Computed values

| compound | symmetry | method | remark | Mg2Pd3Sn–Mg2Ag3Sn mixing energy (P-3m1 endmembers as reference) [meV/atom] |
|---|---|---|---|---|
| monoclinic Mg2Ag2PdSn | Cm | BEEF-vdW | doubtful: it includes the strain energy of another functional's geometry | -8.205 |
| Mg2AgPd2Sn | C2/m | BEEF-vdW | doubtful: it includes the strain energy of another functional's geometry | -5.366 |